| crystal | symmetry | system | method | remark | result | experimental value |
|---|---|---|---|---|---|---|
| Mg$_3$P$_2$ | P$\bar{3}$m1 | - | GW (G0W0 from LDA) | - | calculated band gap 1.95 eV | Mg3P2 (Ia-3): band gap = 1.6 eV (approximate value) |
| Pb$_2$MoWO$_8$ | I$\bar{4}$ | ε_[110] = -1%, uniaxial | PBE | doubtful | hole mass (harmonic mean over directions) 1.482 m_e | - |